First-principles data

- gaseous InHMeCl, name: chlorohydrido(methyl)indium: binary-encounter-Bethe (BEB) theory on Hartree-Fock orbitals with an ωB97M-V threshold (remark: not checked against measurements) Maxwell-averaged electron ionisation rate coefficient ⟨σv⟩ at T$_{e}$ = 2 eV 2.4e-16 m³/s, Maxwell-averaged electron ionisation rate coefficient ⟨σv⟩ at T$_{e}$ = 3 eV 2.1e-15 m³/s, Maxwell-averaged electron ionisation rate coefficient ⟨σv⟩ at T$_{e}$ = 5 eV 1.4e-14 m³/s, Maxwell-averaged electron ionisation rate coefficient ⟨σv⟩ at T$_{e}$ = 10 eV 7.4e-14 m³/s
- amorphous 3:1:2 indium-gallium-zinc oxide, 11 O atoms (those within 4 Å of the defect) at an O vacancy (charge +2; the missing O was bonded to 3 In and 1 Zn; nearest metals In at 2.4 Å, In at 2.4 Å, In at 2.4 Å, Zn at 2.9 Å and In at 3.2 Å): r2SCAN meta-GGA (remark: not checked against measurements; a learned potential made the glass; without the cell's charged background, about 0.2 eV higher per unit of positive charge) mean initial-state O 1s core-level shift (CLS) in binding energy vs. the same atoms without the defect 0.19 eV
- Rh-for-Mo substitution in a freestanding 2H-phase MoTe$_{2}$ monolayer: rev-vdW-DF2 (remark: such values missed their lab check) charge-state transition level (0/-1) referenced to the VBM 0.95 eV, charge-state transition level (0/-1) under the CBM 0.16 eV, Fermi-level position of the 0/-1 charge-state transition, with the vacuum level as zero -4.13 eV
- LaPdSn$_{2}$ in Cmcm, #63, r²SCAN geometry, a < c < b setting: r2SCAN meta-GGA ballistic conductance per unit area across the (111) plane 0.425 ×10¹⁵ S/m²
- unsupported (100) nanosheet comprising 6 cationic layers of antipolar Pbca-HfO$_{2}$, hkl in the 10.0 × 5.2 × 5.0 Å cell setting, 2 HF/26 Å² adsorbed on each face: LDA on r2SCAN+rVV10 geometries (remark: not checked against measurements) surface energy per unit area (mean of both faces, relative to the crystal and free HF at 0 K) -1.04 J m⁻², energy above the monoclinic bulk (space group P21/c), with HF referenced to the free molecule at 0 K -254.6 meV per cation, energy of the parent bulk crystal relative to the bulk monoclinic (P21/c) phase 28.9 meV per cation, ΔE per adsorbed HF with respect to the clean film (negative when adsorption is favored) -2.630 eV
- short-circuited IrAl/BaTiO$_{3}$/IrAl (001) heterostructure with Ir-terminated IrAl and with BaTiO$_{3}$ in the tetragonal P4mm phase, monodomain ferroelectric of 17 cation planes with TiO$_{2}$ terminations, CsCl-type IrAl epitaxially strained to it, atomically sharp interfaces, planes counted from the interface with negative bound polarization charge: r2SCAN+rVV10 (remark: not checked against measurements; the electrode is strained by up to 6.2%) out-of-plane polar cation–anion displacement in cation layer 1 0.04 Å, out-of-plane polar cation–anion displacement in cation layer 2 0.10 Å, out-of-plane polar cation–anion displacement in cation layer 3 0.11 Å, out-of-plane polar cation–anion displacement in cation layer 4 0.10 Å, out-of-plane polar cation–anion displacement in cation layer 5 0.11 Å, out-of-plane polar cation–anion displacement in cation layer 6 0.09 Å
- CaPd5 in P6/mmm, r2SCAN structure: r2SCAN + SOC a-axis ρ₀λ figure of merit in the constant-mean-free-path approximation 12.6 ×10⁻¹⁶ Ω m², ρ₀λ product along c (constant mean free path approximation) 6.81 ×10⁻¹⁶ Ω m², ρλ product (constant mean free path, from the direction-averaged conductivity) 9.80 ×10⁻¹⁶ Ω m²
- a-InGaZnO$_{4}$, Ga atom (bonded to 4 O; 3.13 Å from the defect) at an O vacancy holding one H (charge -1; as H on metal; the missing O was bonded to 2 In, 1 Ga and 1 Zn; nearest metals Zn at 1.6 Å, Ga at 2.2 Å, In at 2.4 Å, Ga at 3.1 Å and In at 3.3 Å): r2SCAN meta-GGA (remark: not checked against measurements; a learned potential made the glass; metals trap two of the electrons, and in HSE06 such forms are almost never as stable as charge +1; without the cell's charged background, about 0.2 eV higher per unit of positive charge; with the core hole its sign may differ) ΔE$_{B}$(Ga 1s, initial state) with respect to the pristine-film Ga average 0.12 eV, initial-state Ga 1s core-level shift (CLS) from the same atom's binding energy in the pristine structure 0.19 eV
- zinc-blende indium monophosphide, point defect Cr$_{In}$, Δμ$_{i}$ = 0 for all elements, relative to the elemental phases: HSE06 hybrid DFT (remark: a hybrid suits this metal reservoir poorly; not checked against measurements) defect formation energy with E$_{F}$ halfway between the VBM and CBM 1.12 eV, most stable charge state with the Fermi level at midgap 0.00 e, formation energy at the VBM for charge state +1 0.90 eV, formation energy at the VBM for charge state 0 1.12 eV, formation energy at the VBM for charge state -1 1.92 eV
- clean Ru(0001) surface, reaction Ru(EtCp)(dmpd) → C14H19Ru* + H* (by C-H scission; Ru(EtCp)(dmpd) = (2,4-dimethylpentadienyl)(ethylcyclopentadienyl)ruthenium) at a full inhibitor layer of aniline (bound by aniline → C6H6N* + ½ H2; 1.9 per nm²), simulation cell cross-section 1.57 nm²: rev-vdW-DF2//r2SCAN+rVV10 (remark: not checked against measurements) ΔE$_{TS}$ (vs. separated reactants) -0.36 eV, E$_{a}$ from the adsorbed state 0.53 eV, ΔE$_{TS}$, inhibited minus uninhibited surface, each at its best site 0.80 eV, energy of the adsorbed products relative to the separated reactants -1.03 eV
- the aqueous cleavage of the Sc-O bond of Sc(OH)F(H2O)-OSc(OH)2(H2O) (a cluster model of Sc2O3) by HCl, 3 further explicit waters, etchant at 1 mol/L, its parts already together, a path on which the metal first binds the new group: r2SCAN-D4/SMD//B3LYP-D4 (remark: this method missed its lab check; the change with temperature is unreliable; the metal has fewer neighbors than in many solids, so may react far more easily than its film; the metal may hold too few waters; ωB97M-V's barriers on metals are below measured ones; forms with a further bridge, which can be much lower, were left out) base-10 logarithm of the per-bond Eyring rate in s⁻¹ at 80 °C and a pre-associated etchant concentration of 1 mol L⁻¹ 5.3
- (101)-oriented α-cristobalite SiO$_{2}$ with a single-silanol surface concentration of 4.9 × 10¹⁴ cm⁻², C atom (in a molecule with no bond to the surface; bonded to 3 H and N; one of 3 alike) of intact adsorbed NMe3, adsorbate coverage of 0.61 per nm²: r2SCAN ΔSCF on r2SCAN+rVV10 geometries (remark: its lab check passed, but had no case like this) C 1s XPS peak position on a binding-energy scale zeroed at the adsorbate-free surface's vacuum level and calibrated with one measured line 291.60 eV